formula  method  remark  ΦBp [eV]
crystalline W3AlN4/amorphous Al2O3 stack  r²SCAN with HSE06 band edges  a learned potential made the glass; doubtful  4.148
crystalline Ir3V on amorphous Al2O3 with 7 O/nm² between them  r²SCAN with HSE06 band edges  a learned potential made the glass; doubtful  2.562
crystalline V3YN4/amorphous ZrO2 stack, interfacial oxygen 7 nm⁻²  r²SCAN with HSE06 band edges  a learned potential made the glass; doubtful  2.891
MoZn/amorphous HfO2 stack  r²SCAN with HSE06 band edges  a learned potential made the glass; doubtful  4.004
crystalline Mo3TiN4 on amorphous ZrO2 with 4.5 O/nm² between them  r²SCAN with HSE06 band edges  a learned potential made the glass; doubtful  3.033
NbV/amorphous ZrO2 stack  r²SCAN with HSE06 band edges  a learned potential made the glass; doubtful  4.041
crystalline Ti3TaC4/amorphous Al2O3 stack, interfacial oxygen 4.5 nm⁻²  r²SCAN with HSE06 band edges  a learned potential made the glass; doubtful  4.524
crystalline Nb3WC4/amorphous ZrO2 stack, interfacial oxygen 7 nm⁻²  r²SCAN with HSE06 band edges  a learned potential made the glass; doubtful  3.687